Calculated properties

PET-MAD-S 1.6 (machine-learned potential) predicts that A-type scandium(III) oxide (+3.6% uniaxial strain along [11-20]) has an E<sub>strain</sub> of 1.703 meV atom⁻¹ and a longitudinal stress in uniaxial tension (+) or compression (−) of 1.808 GPa.
r2SCAN meta-GGA predicts that KLaSiS<sub>4</sub> [P2<sub>1</sub>/m, No. 11] (-0.5% uniaxial strain along [100]) has an E<sub>strain</sub> of 0.106 meV atom⁻¹ and a longitudinal stress in uniaxial tension (+) or compression (−) of -0.215 GPa.
GFN1-xTB (tight binding) predicts that ordered GaP<sub>0.375</sub>As<sub>0.625</sub> [P2, No. 3] (-0.75% uniaxial strain along [100]) has an E<sub>strain</sub> of 0.332 meV atom⁻¹ and a longitudinal stress in uniaxial tension (+) or compression (−) of -0.640 GPa.
PBE+D3(BJ) gives hafnium(IV) chloride (HfCl<sub>4</sub>) [P2/c, No. 13] (+1% uniaxial strain along [001], other dimensions held) an E<sub>strain</sub> of -0.158 meV atom⁻¹ and a longitudinal stress in uniaxial tension (+) or compression (−) of 0.393 GPa.
PET-OMAD-S (machine-learned potential) predicts that Hg3Zn2Se2Te3 [R3m] (+2.4% uniaxial strain along [11-20], other dimensions held) has an E<sub>strain</sub> of 3.310 meV atom⁻¹ and a longitudinal stress in uniaxial tension (+) or compression (−) of 1.502 GPa.
PET-MAD-S 1.6 (machine-learned potential) predicts that hafnium orthosilicate (HfSiO<sub>4</sub>) [R-3m, No. 166] (-1.5% biaxial strain in the (0001) plane) has an E<sub>strain</sub> of 3.944 meV atom⁻¹ and a direction-averaged in-plane stress σ<sub>ip</sub> (positive for tension) of -1.820 GPa.
Stillinger-Weber (force field) predicts that zinc-blende ZnS [F-43m] (-0.5% biaxial strain in the (001) plane) has an E<sub>strain</sub> of 0.275 meV atom⁻¹ and a direction-averaged in-plane stress σ<sub>ip</sub> (positive for tension) of -0.456 GPa.
GGA-PBEsol predicts that thortveitite-type YDS (+1.5% uniaxial strain along [010]) has an E<sub>strain</sub> of 0.859 meV atom⁻¹ and a longitudinal stress in uniaxial tension (+) or compression (−) of 1.416 GPa.
rigid-ion Morse (force field) predicts that tetragonal SrTiO3 [I4/mcm] (+1.5% uniaxial strain along [001]) (remark: doubtful) has an E<sub>strain</sub> of 1.358 meV atom⁻¹ and a longitudinal stress in uniaxial tension (+) or compression (−) of 2.389 GPa.
GGA-PBEsol predicts that In<sub>2</sub>Ga<sub>4</sub>As<sub>5</sub>Sb [P3m1, No. 156] (+1% uniaxial strain along [11-20]) has an E<sub>strain</sub> of 0.623 meV atom⁻¹ and a longitudinal stress in uniaxial tension (+) or compression (−) of 0.841 GPa.
PW91 gives Sn<sub>5</sub>SiGe<sub>6</sub> [P31m, No. 157] (+1% biaxial strain in the (0001) plane) an E<sub>strain</sub> of 1.893 meV atom⁻¹ and a direction-averaged in-plane stress σ<sub>ip</sub> (positive for tension) of 1.084 GPa.
PBEsol+D3 predicts that Al4Se3S [P3m1] (-1.5% biaxial strain in the (0001) plane, other dimensions held) has an E<sub>strain</sub> of 4.319 meV atom⁻¹ and a direction-averaged in-plane stress σ<sub>ip</sub> (positive for tension) of -2.038 GPa.
MEAM (force field) predicts that Fe<sub>3</sub>Ni<sub>2</sub> [C2/m, No. 12] (-0.75% uniaxial strain along [001]) has an E<sub>strain</sub> of 0.587 meV atom⁻¹ and a longitudinal stress in uniaxial tension (+) or compression (−) of -2.128 GPa.
PET-OMAD-S (machine-learned potential) gives Hf4CN3 [Cmmm] (+1% biaxial strain in the (100) plane) an E<sub>strain</sub> of 3.637 meV atom⁻¹ and a direction-averaged in-plane stress σ<sub>ip</sub> (positive for tension) of 4.931 GPa.
MACE-MPA-0 (machine-learned potential) predicts that Cd<sub>3</sub>Ga<sub>2</sub>O<sub>6</sub> [R3m, No. 160] (+3% uniaxial strain along [11-20], other dimensions held) has an E<sub>strain</sub> of 4.980 meV atom⁻¹ and a longitudinal stress in uniaxial tension (+) or compression (−) of 3.680 GPa.
PET-OMat-S (machine-learned potential) gives hcp gold (+0.8% biaxial strain in the (11-20) plane) an E<sub>strain</sub> of 0.443 meV atom⁻¹ and a direction-averaged in-plane stress σ<sub>ip</sub> (positive for tension) of 0.504 GPa.
GGA-PBEsol predicts that a sheet of ScSbSe2Te (+2% biaxial strain in its plane) has an E<sub>strain</sub> of 5.956 meV atom⁻¹ and an average in-plane stress σ<sub>2D</sub> (+ tensile, − compressive) of 1.647 N/m.
MEAM (force field) gives L12 Ni<sub>3</sub>Pt [Pm-3m, No. 221] (+2.25% biaxial strain in the (001) plane, other dimensions held) an E<sub>strain</sub> of 15.94 meV atom⁻¹ and a direction-averaged in-plane stress σ<sub>ip</sub> (positive for tension) of 8.959 GPa.
AM05 predicts that cubic SrNbO<sub>3</sub> (+2.4% biaxial strain in the (001) plane) (remark: doubtful: it includes the strain energy of another functional's geometry) has an E<sub>strain</sub> of 30.62 meV atom⁻¹.
GGA-PBE gives ordered Ga<sub>0.5</sub>Al<sub>0.5</sub>P [Cm, No. 8] (+1% biaxial strain in the (010) plane) an E<sub>strain</sub> of 2.099 meV atom⁻¹ and a direction-averaged in-plane stress σ<sub>ip</sub> (positive for tension) of 1.677 GPa.
GFN1-xTB (tight binding) predicts that In2GaAlN4 [I-4] (+4.5% shear strain between [100] and [001]) has an E<sub>strain</sub> of 4.630 meV atom⁻¹ and a shearing stress (τ) of 2.257 GPa.
GGA-PBEsol gives PtCu<sub>3</sub>Al<sub>8</sub> [C222, No. 21] (-1% biaxial strain in the (100) plane) (remark: doubtful) an E<sub>strain</sub> of 2.306 meV atom⁻¹.
GGA-PBE predicts that HfZr3O8 [Pmm2] (+3% biaxial strain in the (001) plane, other dimensions held) has an E<sub>strain</sub> of 33.76 meV atom⁻¹ and a direction-averaged in-plane stress σ<sub>ip</sub> (positive for tension) of 14.97 GPa.
r2SCAN meta-GGA predicts that Na<sub>4</sub>TiP<sub>2</sub>O<sub>9</sub> [Cmme, No. 67] (+6.75% shear strain between [010] and [100]) has an E<sub>strain</sub> of 3.208 meV atom⁻¹ and a shearing stress (τ) of 1.609 GPa.